DFT results

- GaInO4Zn in #160, Re-for-Ga substitution (Re_Ga): DD-RSH-CAM distance from the Re atom to its nearest neighbour, O (charge +1) 1.91 Å, displacement of the Re atom from the lattice site (charge +1) 0.13 Å, distance from the Re atom to its nearest neighbour, O (charge 0) 2.00 Å, displacement of the Re atom from the lattice site (charge 0) 0.25 Å